half-Heusler TaCoSn, self-trapped electron
functional: r²SCAN
remark: no self-trapped carrier was found
trapping energy: 0.00 eV

rock-salt magnesia, N(i) migration, -1 charge state
functional: HSE06
remark: this method missed its lab check
migration barrier (in all three dimensions): 1.42 eV